DFT results

compound  system  theory  remark  substitutional magnesium–copper vacancy pair energy relative to the most stable magnesium state there [eV]  energy penalty for Mg as an interstitial or interstitialcy relative to its most stable state there [eV]
Mg diffusion along the coincidence interface of Cu(111) with Al-terminated α-Al2O3(0001)  matched at 13:4 surface cells, rotated by 13.9°, Al2O3 strained by -4.2% and -4.2%  r²SCAN  this method missed its lab check; an idealized interface; metastable, as the host can rebuild around the defect; the cell's two interfaces act on each other across the thin layer  0.12  0.69